First-principles data

CsCu₅S₃ [No. 51]
functional: r2SCAN meta-GGA
formation energy per atom: -0.5 eV per atom

BaTaN2 [P4/nmm]
functional: r2SCAN meta-GGA
formation energy per atom: -1.2 eV per atom

Li₂CaGeO₄ [No. 121]
functional: r2SCAN meta-GGA
maximum electromechanical coupling coefficient k_t²: 7.8 %
largest d33 over all crystal orientations: 11.4 pC/N
maximum longitudinal piezoelectric constant e33: 1.08 C/m2
maximum effective transverse piezoelectric coefficient e31,f: 1.76 C/m2
maximum longitudinal piezoelectric voltage coefficient: 109.3 mV m/N
max. harvester FoM e31,f²/ε: 29.3 GPa

K₂TlCl₃ [No. 65]
functional: r2SCAN meta-GGA
net magnetization: 0.0 Bohr magnetons per atom